{"compound": "Mo2ReS5Te", "space_group": "Cm", "system": "Sb_{Te}, site fraction 1/4", "method": "rVV10", "density of states N(E) averaged over approximately EF ± 0.4 eV [states/eV per atom]": 0.291}
{"compound": "La2NiAl4Ge2", "space_group": "I4/mmm", "system": "(1 0 0)-oriented surface, thickness t = 4.2 Å", "method": "hybrid DFT (HSE06)", "calculated VBM–CBM gap [eV]": 0.00}
{"compound": "ordered InP0.5Sb0.5", "space_group": "Cm", "system": "(0 1 0)-oriented surface, thickness t = 4.4 Å", "method": "DFT (r2SCAN)", "ionization potential [eV]": 5.26}
{"compound": "RuAl12", "space_group": "Im-3", "system": "(001) surface, 3.7 Å film", "method": "DFT (PBEsol)", "workfunction [eV]": 4.11}
{"compound": "VAlO3", "space_group": "P21/m", "system": "(100) surface, 19.6 Å film", "method": "hybrid DFT (HSE06)", "remark": "not the ground state", "ionization potential [eV]": 6.18}
{"compound": "MoBr4", "space_group": "C2/m", "system": "neutral V_{Br} (site 1 of 3), 30 atoms/cell", "method": "r2SCAN+rVV10", "calculated energy separation between the highest filled and lowest empty states [eV]": 0.000}
{"compound": "Sc6GeSe2S3", "space_group": "C2/m", "system": "Hf_{Sc} (site 2 of 2), site fraction 1/18", "method": "hybrid DFT (HSE06)", "remark": "doubtful: it includes the strain energy of another functional's geometry", "substitutional energy [eV]": 1.37}
{"compound": "W2Mo5", "space_group": "I4/mmm", "system": "neutral Mo vacancy (next to 8 W), 35-atom cell, Mo-rich", "method": "r2SCAN+SOC", "remark": "doubtful: it includes the strain energy of another functional's geometry", "energy of formation [eV]": 3.63}
{"compound": "In5AlAs6", "space_group": "P-1", "system": "neutral In vacancy (site 3 of 3), 36-atom cell", "method": "rev-vdW-DF2", "density of states N(E) averaged over approximately EF ± 0.4 eV [states/eV per atom]": 0.454}
{"compound": "Tl2ReCl2Br4", "space_group": "C2/m", "system": "(0 0 1)-oriented surface, thickness t = 11.8 Å", "method": "r2SCAN+rVV10", "remark": "not the ground state", "net spin moment [μ_B/atom]": 0.33}
{"compound": "hcp Ru", "space_group": "P63/mmc", "system": "neutral V_{Ru}, 36-atom simulation cell, with respect to the elemental phases", "method": "DFT (PBEsol)", "energy of formation [eV]": 3.06}
{"compound": "ordered CaCuP0.5As0.5", "space_group": "P-6m2", "method": "PBEsol+D3", "density of states N(E) averaged over approximately EF ± 0.4 eV [states/eV per atom]": 0.226}
{"compound": "Nb5Mn4Ru", "space_group": "P4/mmm", "system": "(1 1 0)-oriented surface, thickness t = 8.6 Å", "method": "vdW-DF3-opt1", "remark": "doubtful", "density of states N(E) averaged over approximately EF ± 0.2 eV [states/eV per atom]": 0.884}
{"compound": "Cs2ThCl6", "space_group": "Fm-3m", "system": "(1 1 1)-oriented surface, thickness t = 12.3 Å", "method": "HSEsol", "calculated VBM–CBM gap [eV]": 6.57}
{"compound": "Mn5Co6Si", "space_group": "Immm", "method": "DFT (PBEsol)", "bulk modulus B0 [GPa]": 230}
{"compound": "Hf3SnS8", "space_group": "P2/m", "system": "two-dimensional crystal, 1-layer", "method": "DFT (LDA)", "directionally averaged hole effective mass (harmonic mean) [m_e]": 0.303}
{"compound": "ScPdGa4", "space_group": "P21/m", "system": "Si_{Ga} (5-fold site), site fraction 1/16", "method": "DFT (r2SCAN)", "substitutional energy [eV]": 0.42}
{"compound": "UWC2", "space_group": "Pnma", "system": "(0 0 1)-oriented surface, thickness t = 16.5 Å", "method": "SCAN+rVV10", "calculated VBM–CBM gap [eV]": 0.00}
{"compound": "CaCuP2", "system": "film, in (100) orientation,, roughly 10 angstroms thick, using the ordered phase's crystallographic axes", "method": "DFT (PBEsol)", "remark": "doubtful", "density of states N(E) averaged over approximately EF ± 0.2 eV [states/eV per atom]": 0.346}
{"compound": "MgO", "space_group": "Ibam", "system": "N substituting for O (site 1 of 3), 1 in 24", "method": "hybrid DFT (HSE06)", "calculated energy separation between the highest filled and lowest empty states [eV]": 2.554, "total magnetic moment per cell [μ_B]": 1, "maximum site-projected spin moment [μ_B]": 0.536}
{"compound": "Ta4Nb3", "space_group": "R-3m", "method": "r2SCAN+SOC", "density of states N(E) averaged over approximately EF ± 0.2 eV [states/eV per atom]": 1.312}
{"compound": "Co8Si", "space_group": "I4/mmm", "system": "(1 1 0)-oriented surface, thickness t = 5.2 Å", "method": "DFT (r2SCAN)", "workfunction [eV]": 4.39}
{"compound": "TiAuAl", "space_group": "I4mm", "system": "(1 1 0)-oriented surface, thickness t = 4.1 Å", "method": "hybrid DFT (HSE06)", "calculated VBM–CBM gap [eV]": 0.00}
{"compound": "Pd8AuIn2", "space_group": "Immm", "method": "DFT (r2SCAN)", "mean atomic volume [Å³ per atom]": 16.6}